DFT results

| formula | space group | functional | E_f [eV atom⁻¹] |
|---|---|---|---|
| cubic IrPt₆CuSi₄ | P4̄3m, #215 | r2SCAN meta-GGA | -0.68 |
| monoclinic Li₁₀Mg₂O₇ | C2/m, #12 | HSE06 hybrid DFT | -2.03 |
| tetragonal Ta₂S | P4/ncc, #130 | r2SCAN+rVV10 | -0.67 |
| InAlTeO6 | P312 | r2SCAN+rVV10 | -2.04 |